{"formula": "the reaction N2H4* + F* → NH2NH* + HF* on Mo(110) precovered with 7.1 F per nm²", "case": "1.12 nm² cell", "xc": "harmonic transition-state theory on RPBE//rev-vdW-DF2", "remark": "the layer rearranges into a higher form than its reference, and a lower one may exist", "log10 of the forward reaction rate per site in s⁻¹ at unit coverages and 200 °C": 4.7, "log10 of the forward reaction rate per site in s⁻¹ at unit coverages and 300 °C": 6.1, "log10 of the forward reaction rate per site in s⁻¹ at unit coverages and 400 °C": 7.1}
{"formula": "reaction Ru(dmbd)(CO)* → Ru(CO)* + dmbd* on Ru(0001)", "case": "dmbd: 2,3-dimethylbutadiene", "xc": "harmonic transition-state theory on RPBE//rev-vdW-DF2", "remark": "no saddle, as the path falls straight to the products", "log10 of the forward rate constant in s⁻¹ at 200 °C": 4.3, "log10 of the forward rate constant in s⁻¹ at 300 °C": 5.7, "log10 of the forward rate constant in s⁻¹ at 400 °C": 6.7, "log10(k_rev/s⁻¹) at 300 °C, per site at unit coverages": 7.1}
{"formula": "the reaction CH2C(O)CHC(C)O* + O* → CHC(O)CHC(C)O* + OH* on Rh(211)", "xc": "harmonic transition-state theory on rev-vdW-DF2", "remark": "this method missed its lab check on barriers", "log10 of the forward reaction rate per site in s⁻¹ at unit coverages and 200 °C": -4.1, "log10 of the forward reaction rate per site in s⁻¹ at unit coverages and 300 °C": -1.1, "log10 of the forward reaction rate per site in s⁻¹ at unit coverages and 400 °C": 1.0, "log10(k_rev/s⁻¹) at 300 °C, per site at unit coverages": -0.9}
{"formula": "CH3CO* → CH3* + CO* on Ir(211)", "xc": "harmonic transition-state theory on RPBE//rev-vdW-DF2", "log10 of the forward rate constant in s⁻¹ at 200 °C": 4.0, "log10 of the forward rate constant in s⁻¹ at 300 °C": 5.7, "log10 of the forward rate constant in s⁻¹ at 400 °C": 6.8, "log10(k_rev/s⁻¹) at 300 °C, per site at unit coverages": -3.2}